Calculated properties

Q: What does optB88-vdW//r²SCAN+rVV10 give for the reaction [C4H9S]* + Mo(MeCp)(CO)2(NO) → [C4H9S]Mo(MeCp)(CO)(NO)* + CO (Mo(MeCp)(CO)2(NO) = dicarbonyl(methylcyclopentadienyl)(nitrosyl)molybdenum) at a full inhibitor layer of butanethiol (bound by BuSH → C4H9S* + ½ H2; 5.6 per nm²) on TiN (100), bare (cell footprint 1.78 nm²) (remark: not checked against measurements; from a constrained structure, not a true saddle; the reference layer relaxed to a lower form)?
A: The activation barrier (from the adsorbed state) is 4.45 eV.

Q: What does r²SCAN+rVV10 give for the reaction AsH3 → AsH2* + H* on H-passivated Ge(100)-2×1 with each dimer atom bonded to one H (cell footprint 1.28 nm²) (remark: this method missed its lab check on barriers)?
A: The activation barrier (from the adsorbed state) is 1.98 eV and the transition-state energy (relative to the separated reactants) is 1.76 eV.

Q: What does rev-vdW-DF2//r²SCAN+rVV10 give for the reaction C6H11O* + H2 → C6H12O + H* at a full inhibitor layer of 3-hexyne (bound by hexyne + H* → C6H11*; 2.7 per nm²) on model native oxide of Mo: a-MoO3, 4.1 OH nm⁻² (cell footprint 1.46 nm²) (remark: r2SCAN+rVV10 missed its lab check on layers' densities and losses; one patch of a glass that a learned potential made)?
A: The activation barrier (from the adsorbed state) is 2.33 eV, the transition-state energy (relative to the separated reactants) is 2.24 eV, the reaction energy (from the separated reactants to the adsorbed products) is 1.16 eV, the reaction energy (from the separated reactants to the separated products) is 1.68 eV and the desorption energy of the gaseous product is 0.52 eV.

Q: What does r²SCAN+rVV10 give for the reaction Mo(PhEt)2 → Mo(PhEt)* + PhEt (Mo(PhEt)2 = bis(ethylbenzene)molybdenum) on NH2/NH3-terminated AlN(0001), with NH2 on 3/4 and NH3 on 1/4 of the topmost Al atoms (cell footprint 1.00 nm²) (remark: this method missed its lab check on barriers; a higher saddle may lie on the way; a lower path may exist; an unconfirmed saddle; the polar slab has an unscreened field)?
A: The activation barrier (from the adsorbed state) is 2.01 eV.

Task: estimate the ωB97M-V//r²SCAN+rVV10 result for the reaction C4H9S* → C4H8 + S* + H* at a full inhibitor layer of butanethiol (bound by BuSH → C4H9S* + H*; 0.8 per nm²) on bare amorphous HfO2 (1.19 nm² cell) (remark: r2SCAN+rVV10 missed its lab check on layers' densities and losses; one patch of a glass that a learned potential made).
Answer: activation barrier 2.83 eV, reaction energy (to the adsorbed products) 0.66 eV, reaction energy (to the separated products) 1.25 eV and desorption energy of the gaseous product 0.59 eV

Task: estimate the RPBE//r²SCAN+rVV10 result for the reaction MoCl5 → MoCl4* + Cl* on bare CoSi2(111), ending in a Si-Co-Si trilayer (1.10 nm² cell) (remark: r2SCAN+rVV10 missed its lab check on barriers; a lower, reacted state exists).
Answer: activation barrier (from the adsorbed state) 0.06 eV

Task: estimate the r²SCAN+rVV10 result for the reaction O-H* + Hf(MeCp)2Me(OMe) → O-Hf(MeCp)2(OMe)* + CH4 (Hf(MeCp)2Me(OMe) = methoxo(methyl)bis(methylcyclopentadienyl)hafnium) on Si(100)-(2×1):OH,H (one pair per dimer, OH confined to one side of the dimer row) (cell footprint 1.18 nm²) (remark: this method missed its lab check on barriers).
Answer: activation barrier (from the adsorbed state) 0.61 eV and transition-state energy (relative to the separated reactants) -0.45 eV

Task: estimate the ωB97M-V//r²SCAN+rVV10 result for the reaction C7H5O2* + H* → PhCOOH at a full inhibitor layer of benzoic acid (bound by PhCOOH + OH* → C7H5O2* + H2O; 4.5 per nm²) on amorphous Al2O3 with 7.2 OH per nm² (1.11 nm² cell) (remark: r2SCAN+rVV10 missed its lab check on layers' densities and losses; one patch of a glass that a learned potential made; the saddle may be that of another motion; the slab has a lower form).
Answer: activation barrier 1.18 eV